DFT results

Formula	System	Method	Remark	Result
B at a subsurface interstitial site of Al-terminated Al₃Ti(110)	1.4 B atoms/nm², lowest-energy site within 2.15 Å below the surface	r²SCAN+rVV10 on rescaled rev-vdW-DF2 geometries	the same calculation in rev-vdW-DF2 missed its lab check on pure metals	ΔE_abs for BH₃(g) → B(abs) + 3/2 H₂(g) (negative if exothermic) -0.40 eV; energy relative to the B adatom -0.77 eV
subsurface N (interstitial) at stepped Rh(211)	areal nitrogen concentration 1.4 nm⁻², lowest-energy configuration with the atom 2.15–4.3 Å below the surface	RPBE on rescaled rev-vdW-DF2 geometries	the same calculation in rev-vdW-DF2 missed its lab check on pure metals	ΔE_abs for NH₃(g) → N(abs) + 3/2 H₂(g) (negative if exothermic) 2.85 eV; energy relative to the N adatom 2.42 eV